* gas-phase dissociation BH2(iPr) → BH(iPr) + H: CCSD(T)//ωB97X-D3(BJ) (remark: not checked against measurements) bond dissociation energy at 0 K 4.44 eV
* first intermediate in the aqueous cleavage of the Ge-O bond of Ge(OH)3-OGe(OH)3 (a cluster model of GeO2) by NH2OH (by its O), 3 further explicit waters, etchant at 1 mol/L, associative path; at this point: adduct: ωB97M-V/SMD//B3LYP-D4 Wiberg index of the scissile Ge–O bond to the leaving group 0.68, IAO-derived charge of the germanium center 1.72 e, net atomic charge of the leaving O from IAO population analysis -0.95 e
* amorphous ternary oxide containing indium and gallium in a mole ratio of 3 to 1, metal with a share of the trapped electrons at an O vacancy (charge 0): r2SCAN ΔSCF (remark: not checked against measurements; a learned potential made the glass; some sites may ionize in a larger cell; some sites aren't minima in HSE06; some sites include a lasting rearrangement of the glass) ΔEB(In 3d) relative to the In average in the defect-free film (mean of 16 sites where the atom is In) -0.35 eV, lowest In 3d binding energy shift among 16 In sites with respect to the In average in the defect-free film -0.52 eV, Eb(In 3d, highest of 16 In sites) − Eb(In 3d, defect-free film mean) -0.08 eV, 1σ of the In 3d CLS (N = 16 sites with In as that atom) 0.12 eV, mean shift in In 3d core-electron binding energy (ΔCEBE) across the 3 sites whose first coordination shell is 3 O, measured from the In average in the defect-free film -0.45 eV, mean shift in In 3d core-electron binding energy (ΔCEBE) across the 8 sites whose first coordination shell is 4 O, measured from the In average in the defect-free film -0.36 eV
* amorphous SiO2 surface with an OH density of 4.1 nm⁻², reaction O-[C5H13O2Si]* + HfCl4 → O-HfCl3* + [C5H13O2Si]Cl at a full inhibitor layer of trimethoxy(propyl)silane (bound by Si(nPr)(OMe)3 + H* → SiC5H13O2* + CH4O; 2.8 per nm²), 1.45 nm² cell, gas at 10 Pa: transition-state theory on rev-vdW-DF2//r2SCAN+rVV10 (remark: not checked against measurements; one patch of a glass that a learned potential made; the slab has a lower form; with estimated vibrations) log10(r_net / s⁻¹) per site at 150 °C, competing reactions neglected -26.1, log10(r_net / s⁻¹) per site at 250 °C, competing reactions neglected -21.5, log10(r_net / s⁻¹) per site at 350 °C, competing reactions neglected -18.4
* CH3 on Al/Ir-terminated IrAl(110): detailed balance with unit sticking on r2SCAN+rVV10//rev-vdW-DF2 (remark: the same calculation in rev-vdW-DF2 missed its lab check on binding energies) log₁₀ of the desorption rate coefficient in s⁻¹ at 200 °C -3.6, log₁₀ of the desorption rate coefficient in s⁻¹ at 300 °C -0.3, log₁₀ of the desorption rate coefficient in s⁻¹ at 400 °C 2.0
* bare TiN(100) surface relative to an amorphous Si3N4 surface with NH2 and NH densities of 4.3 and 4.3 nm⁻², initial uptake of tricarbonyl(2,3-dimethylbutadiene)ruthenium after the inhibitor bis(dimethylamino)dimethylsilane (100 Pa; a layer with a one-molecule gap in each cell wherever it stays), precursor at 10 Pa: transition-state theory on r2SCAN+rVV10 (no better than guessing on published processes) (remark: this method missed its lab check on sticking probabilities; first steps on ideal surfaces, not a film's selectivity; one patch of a glass that a learned potential made; the limits are for a further step that takes 1 s or no time; the slab has a lower form; this approach missed its lab check on selectivity; uptake on TiN(100) is rough) lower bound on log₁₀(r_TiN(100)/r_Si3N4) at 150 °C -7.6, lower bound on log₁₀(r_TiN(100)/r_Si3N4) at 250 °C -6.7, upper estimate of the log10 relative uptake rate, TiN (100) versus Si3N4, at 150 °C 17.0, upper estimate of the log10 relative uptake rate, TiN (100) versus Si3N4, at 250 °C 14.6
* CH2CHCHCHCHCH ring adsorbed on W(110): optB88-vdW//rev-vdW-DF2 (remark: the same calculation in rev-vdW-DF2 missed its lab check) E_f (vs. CH4(g), H2(g)) 4.17 eV
* SiOCN glass (H atomic fraction 11%, model stoichiometry Si40O40N18C10H14), reaction Si-N + H2O → Si-OH + H-N of one molecule with one Si-N bond, at one 1.76 Å bond picked as typical, with the attacked Si bonded to 2 O and 2 N, and the leaving N to 3 Si at angles of 119° and 124° to the bond: rev-vdW-DF2 on r2SCAN+rVV10 geometries (remark: barely checked against measurements; the glass is a bond-switching model; probably about 0.2 eV too low, to judge by coupled cluster on molecules) activation energy Ea from the lowest-energy pre-reaction state at the bond 1.98 eV
* a-In-Ga-Zn-O (In:Ga:Zn = 3:1:1) containing an O_i defect, at a site where it rests at charge 0 as a peroxide ion, with O bonded to In at 2.19 Å, In at 2.24 Å, and O bonded to Zn at 2.05 Å, In at 2.21 Å, In at 2.22 Å, Fermi level at the conduction band minimum, against ½O2: HSE06 (relaxed in HSE06) (remark: a learned potential made the glass; not checked against measurements, and a related check on crystals missed; one site in one model) ΔEf (charge 0) 1.01 eV, ΔEf (charge -1) 0.63 eV, ΔEf (charge -2) -0.33 eV
* amorphous In-Ga-Zn oxide (In:Ga:Zn = 2:2:1), In atom (bonded to 5 O at 2.10 to 2.29 Å), defect-free, quenched sample 8: HSE06 on r2SCAN geometries (remark: such values missed their lab check, which had only other elements; a learned potential made the glass) quadrupole coupling constant C_Q of ¹¹⁵In -213 MHz
* Ruddlesden-Popper Ca3Ti2O7, (001) film at 0% biaxial strain, space group Cmc21, the ideal Ruddlesden-Popper cell's axes a ≤ b: PBEsol (remark: not checked against measurements; the cell is polar, so this may be a frozen ferroelectric's response) P_ion (formal charges) 13.6 μC cm⁻²
* polar Pca2₁ phase of HfO2 with 6.25 cat.% Ti, (111) film at +2% biaxial strain, one quasi-random Hf30Ti2O64 cell: r²SCAN (remark: not checked against measurements) average clamped static dielectric constant 26.9, through-thickness static dielectric constant at fixed strain 25.0, orientationally averaged ε∞ 4.79, clamped static relative permittivity along a (long axis) 21.6, static dielectric tensor component ε22 at constant strain 29.4, εcc(0) at fixed strain, c being the polar axis 29.7
* the aqueous cleavage of the Y-O bond of YF2(H2O)-OY(OH)2(H2O) (a cluster model of Y2O3) by HF, 3 further explicit waters, etchant at 1 mol/L, a path on which the metal first binds the new group: ωB97M-V/SMD//B3LYP-D4 (remark: this method missed its lab check; includes the metal's uptake of water; the metal may hold too few waters; forms with a further bridge, which can be much lower, were left out) G(reactant complex) − G(separated reactants) at 25 °C -110.6 kJ/mol, activation free energy from the separated reactants to the first transition state (Y–F bond formation) at 25 °C -92.2 kJ/mol, G_rel of the 1st intermediate (intact bond, new metal-bound group other than H2O, T = 25 °C, referenced to separated reactants) -125.1 kJ/mol, Gibbs free energy of the second intermediate (bond intact, new non-water ligand on the metal) relative to the separated reactants at 25 °C -83.5 kJ/mol, ΔG(separated reactants → Y-O cleavage TS3) at 25 °C -78.3 kJ/mol, G_rel of the product complex (25 °C, reference: infinitely separated reactants) -87.9 kJ/mol
* amorphous Al2O3 surface with an OH density of 7.2 nm⁻², reaction O-H* + MoO2Cl2 → O-MoO2Cl* + HCl at a full inhibitor layer of 1,2-ethanedithiol (bound by ethanedithiol + OH* → C2H5S2* + H2O; 2.7 per nm²), 1.11 nm² cell, gas at 10 Pa: transition-state theory on HSE06-D3(BJ)//r2SCAN+rVV10 (remark: not checked against measurements; one patch of a glass that a learned potential made; the slab has a lower form; with estimated vibrations) log10(r_net / s⁻¹) per site at 250 °C, competing reactions neglected -7.9, log10(r_net / s⁻¹) per site at 400 °C, competing reactions neglected -6.5, log10(r_net / s⁻¹) per site at 550 °C, competing reactions neglected -5.5
* M-phase (P21/c) HfO2 (-111) film with 5 layers of metal ions and vacuum on both sides, at -1.5% biaxial strain, bare: LDA on r2SCAN+rVV10 geometries (remark: not checked against measurements) specific surface energy (mean of both faces, relative to the equally strained crystal) 1.34 J m⁻², energy with respect to strain-free monoclinic bulk (P21/c) 354.9 meV per cation, energy of the corresponding bulk at the same strain with respect to unstrained monoclinic (P21/c) bulk 0.3 meV per cation, unsigned vacuum potential jump ΔV_vac between opposite faces 0.00 eV
* amorphous Si:H at 10 at.% H concentration (cell composition H12Si108), one CO2 molecule, at one cell's lowest site, centred 2.16 Å from the nearest atom of the undisturbed glass, closest contact C to H 2.29 Å, at rest: r2SCAN+rVV10 (remark: a learned potential made the glass; for the intact gas, which may also react with the glass) molecular Bader charge -0.09 e, length of the molecule's longest bond 1.173 Å, max. atomic displ. (host atoms) 0.25 Å, strain energy of the glass network 0.09 eV
* underdense amorphous InGaZnO4 of density 5.53 g/cm³, Ga atom (neighbours O at 1.82, 1.83 and 1.87 Å; H at 1.64 Å; nearest metal Ga at 3.11 Å; 1.64 Å from the defect) at an O vacancy holding two H (charge 0; as two H on metals; the missing O was bonded to 3 In and 1 Ga; nearest metals Ga at 1.9 Å, In at 2.3 Å, In at 2.4 Å, In at 2.8 Å and In at 3.6 Å): LAK ΔSCF on r2SCAN geometries (remark: not checked against measurements; a learned potential made the glass; includes a lasting rearrangement of the glass) EB(Ga 2p) − ⟨EB(Ga 2p, defect-free film)⟩ -0.12 eV
* the reactant complex of the gas-phase reaction HfCpCl3 + Si(OH)(OSiH3)3 → HfCp(OH)Cl2 + SiCl(OSiH3)3, singlet; second reactant: a molecular model of a lone silanol; surface modeled: silica: ωB97X-D3(BJ) silicon–chlorine distance for the bond that the reaction forms 3.30 Å, Mayer bond order of the new Si–Cl bond made by the reaction 0.07
* BH3 adsorbed on a bare RuAl(110) slab, coverage 1.00 per nm², intact: r2SCAN+rVV10 (remark: partly dissociated, with a bond stretched by over 18%) closest bonding distance of adsorbate B to surface Al 2.42 Å, closest bonding distance of adsorbate B to surface Ru 2.15 Å, closest bonding distance of adsorbate H to surface Ru 1.70 Å, largest change in d(B–H) from the free to the adsorbed molecule 0.227 Å
* gaseous HfCl4(AsH3), name: (arsine)tetrachlorohafnium: ωB97M-V//ωB97X-D3(BJ) energy change of the cation on relaxation from the neutral geometry -0.89 eV, E(anion, optimized) − E(anion, neutral geometry) -0.44 eV
* alpha-aluminium fluoride (space group R-3c), substitutional In on the Al site: G₀W₀@r2SCAN + r2SCAN relaxation energies (remark: a charge may not be stable; the host's gap may be too narrow; not converged with the cell's size; not checked against measurements) transition level ε(-/0) measured from the VBM 11.27 eV, transition level ε(2-/-) measured from the VBM 11.15 eV
* an O vacancy in amorphous Ga-Zn oxide (Ga:Zn = 5:1), mean over samples, Fermi level at the conduction band minimum, against ½O2: HSE06 (relaxed in HSE06) (remark: a learned potential made the glass; not checked against measurements) E_form,min + E_mig (long-range), charge +2 5.17 eV
* HfCl4/hydroxylated bixbyite In2O3(111), bridging OH density 3.4 nm⁻², coverage 0.56 per nm², intact: ωB97M-V//r2SCAN+rVV10 (remark: not checked against measurements; at best metastable, as a reacted form is lower in r2SCAN+rVV10; a bond of the surface opens) adsorbate binding energy Eb (more negative = stronger binding) -3.30 eV
* amorphous Si3N4 with 4.3×10¹⁴ cm⁻² NH2 and 4.3×10¹⁴ cm⁻² NH, reaction [C4H7O2]* + Mo(CO)6 → [C4H7O2]Mo(CO)5* + CO at a full inhibitor layer of butanoic acid (bound by nPrCOOH + NH2* → C4H7O2* + NH3; 4.3 per nm²), less one molecule per cell,, 1.16 nm² cell, gas at 10 Pa: transition-state theory on ωB97M-V//r2SCAN+rVV10 (remark: not checked against measurements; its edge-sharing tetrahedra may be unusually reactive; one patch of a glass that a learned potential made; the slab has a lower form; with estimated vibrations) log10(r_net / s⁻¹) per site at 150 °C, competing reactions neglected -8.7, log10(r_net / s⁻¹) per site at 250 °C, competing reactions neglected -7.1, log10(r_net / s⁻¹) per site at 350 °C, competing reactions neglected -6.0
* gaseous HfFCl3⁺, doublet, cation of: trichlorofluorohafnium: ωB97X-D3(BJ) maximum Cl-Hf-F angle 117 deg
* polar orthorhombic (space group No. 29) Hf0.5Zr0.5O2 with Y on 6.25% of cation sites, compensating V_O on 1.56% and uncompensated V_O on 1.56% of O sites, stress-free, one quasi-random Hf15Zr15Y2O62 cell, single domain, axis 1 the long one and 3 along the polarization as counted from fluorite: PBEsol (remark: not checked against measurements) elastic constant C11 352 GPa, elastic constant C22 364 GPa, elastic constant C33 355 GPa, elastic constant C23 124 GPa, elastic constant C13 114 GPa, elastic constant C12 144 GPa
* pristine Cu(111), reaction Hf(NMe2)4 → C8H23HfN4* + H* (by C-H scission; Hf(NMe2)4 = tetrakis(dimethylamido)hafnium) at a full inhibitor layer of 3-hexyne (bound by hexyne → C6H9* + ½ H2; 2.7 per nm²), less one molecule per cell,, 1.48 nm² cell, gas at 10 Pa: transition-state theory on r2SCAN+rVV10 (remark: not checked against measurements; an unconfirmed saddle; assumes that the H is carried off; the inhibitors move aside, over an unknown barrier; with estimated vibrations) log10(r_net / s⁻¹) per site at 150 °C, competing reactions neglected -7.6, log10(r_net / s⁻¹) per site at 250 °C, competing reactions neglected -7.2, log10(r_net / s⁻¹) per site at 350 °C, competing reactions neglected -6.9
* 4H-SiC (space group P63mc), Ir on Si's site, in its lowest form at each charge: HSE06 (remark: not checked against measurements) relaxation volume in charge state 0 5.9 Å^3, dE_f/dε for biaxial strain in the (001) plane, tension positive, q = 0 -96 meV/%, strain derivative of the defect formation energy under uniaxial tension along [100], charge state 0 -38 meV/%
* Na–Ni pair (neutral atoms, isolated), lowest electronic state found, head-on collision, by centre-of-mass energy: scalar-relativistic CCSD(T) (remark: not checked against measurements) r_min at 1 eV 1.741 Å, r_min at 3 eV 1.570 Å, r_min at 10 eV 1.315 Å, r_min at 100 eV 0.851 Å, r_min at 300 eV 0.625 Å, r_min at 1000 eV 0.4211 Å
* surface step cyclo[CH(SiI3)CHCHCHCH]* → (Cp)* + SiI3* on the Si-terminated C54-TiSi2(111) surface: harmonic transition-state theory on RPBE//rev-vdW-DF2 (remark: a lower path, on which other bonds change too, may exist; the reactant is unbound in this method, so this means little) log10(k1/s⁻¹), forward step, T = 200 °C 5.4, log10(k1/s⁻¹), forward step, T = 300 °C 7.1, log10(k1/s⁻¹), forward step, T = 400 °C 8.2
* hexagonal lanthana, N at an interstitial site: HSE06 (remark: a lower state may be missing; this method missed its lab check on levels) zero-phonon line for electron capture in charge state 0 2.75 eV, Franck–Condon relaxation energy on electron trapping by the 0 charge state 1.20 eV, mean energy of the phonons coupled to electron capture by a center of charge 0 80 meV, classical energy barrier to non-radiative electron capture by the defect in charge state 0 0.50 eV, free-to-bound emission peak (radiative electron capture, initial q = 0) 1.55 eV, spectral width of the emission at room temperature (e⁻ capture, initial q = 0) 0.77 eV
* the reaction cyclo[CH(O)CHCHCHCHCH]* → C6H6* + O* on Mo(111): optB88-vdW//rev-vdW-DF2 (remark: not checked against measurements) reaction energy with each species adsorbed separately -1.16 eV